Compound, System, Functional, Remark, Smallest-magnitude principal value of the ¹¹B hyperfine tensor [MHz], Intermediate-magnitude principal value of the ¹¹B hyperfine tensor [MHz], Largest-magnitude principal value of A(¹¹B) [MHz], Core contribution to A_iso(¹¹B) [MHz]
zinc blende BN, "copper-for-boron substitution, charge +1, spin 3/2, about Td symmetry, nucleus: B with 4 N at 1.56 to 1.57 Å, 3.62 Å from the atom with the most spin, mean of 6 alike", HSE06, in a test radical the isotropic part was over 25% off the all-electron value, 0.41, -0.60, -0.81, 0.02